HfTiCo2Sb2 [Pm]
functional: DFT (r2SCAN)
electron effective mass at 4° from c*: 1.6 m_0
electron m* at 4° relative to the a axis: 1.7 m_0
electron effective mass m$_{e}$* along the b direction: 1.7 m_0

Rb2NbCl5F [I4mm]
functional: r²SCAN+rVV10
in-plane electron effective mass m*$_{ab}$: 4.0 m_0
electron effective mass m$_{e}$* along the c direction: 2.3 m_0

NdKTe$_{2}$ [R$\bar{3}$m]
functional: r²SCAN+rVV10
in-plane electron effective mass m*$_{ab}$: 0.41 m_0
electron effective mass m$_{e}$* along the c direction: 0.70 m_0

MnSnO$_{5}$P [P$\bar{1}$]
functional: r²SCAN+U
electron effective mass m$_{e}$* (11° off the b-axis): 0.44 m_0
m$_{e}$* at 22° from [10$\bar{1}$]: 1.5 m_0
effective mass of conduction electrons along a direction inclined 15° to the reciprocal lattice vector a*: 4.6 m_0

CsO$_{2}$ [C2/m]
functional: DFT (r2SCAN)
effective mass of conduction electrons along a direction inclined 3° to the reciprocal lattice vector a*: 1.5 m_0
electron effective mass m$_{e}$* along the b direction: 2.4 m_0
effective mass of electrons at an angle of 3° to the crystallographic c axis: 3.0 m_0

CsNa2Cd2Cl7 [I4/mmm]
functional: r²SCAN+rVV10
in-plane electron effective mass m*$_{ab}$: 0.37 m_0
electron effective mass m$_{e}$* along the c direction: 1.9 m_0

SrSnGeO5 [C2/c]
functional: DFT (r2SCAN)
effective mass of conduction electrons along a direction inclined 12° to the reciprocal lattice vector a*: 0.38 m_0
conduction-band effective mass normal to that direction: 0.35 m_0

RbCsAsP$_{2}$ [Fmmm]
functional: r²SCAN+rVV10
electron effective mass m$_{e}$* along the c direction: 0.33 m_0
electron effective mass along a: 0.73 m_0
electron effective mass m$_{e}$* along the b direction: 1.0 m_0

Ca$_{3}$Co$_{3}$As$_{4}$O$_{16}$ [P2$_{1}$/c]
functional: r²SCAN+U
electron effective mass m$_{e}$* along the b direction: 3.2 m_0
effective mass of conduction electrons along a direction inclined 6° to the reciprocal lattice vector a*: 3.3 m_0
effective mass of electrons at an angle of 6° to the crystallographic c axis: 5.4 m_0

K₂NaCdBr₅ [Cmc2₁, #36]
functional: r²SCAN+rVV10
electron effective mass along a: 0.34 m_0
electron effective mass m$_{e}$* along the c direction: 0.40 m_0
electron effective mass m$_{e}$* along the b direction: 0.61 m_0

ZnCdSe$_{2}$ [Cm]
functional: r²SCAN+rVV10
effective mass of electrons at an angle of 36° to the crystallographic c axis: 0.12 m_0
electron effective mass m$_{e}$* along the b direction: 0.12 m_0
effective mass of conduction electrons along a direction inclined 36° to the reciprocal lattice vector a*: 0.12 m_0

RuAmMgSrO$_{6}$ [Pc]
functional: DFT (r2SCAN)
effective mass of electrons at an angle of 2° to the crystallographic c axis: 3.5 m_0
electron effective mass m$_{e}$* along the b direction: 5.5 m_0
effective mass of conduction electrons along a direction inclined 2° to the reciprocal lattice vector a*: 8.1 m_0